clean copper (111) surface, reaction HfI4 → HfI3* + I*, 0.88 nm² cell; r²SCAN+rVV10; dTS(Hf–I) of the bond cleaved in the reaction: 3.89 angstrom; lower bound on ν_imag of the transition state: 21 1/cm; zero-point correction to the TS energy referenced to the separated reactants: 0.00 eV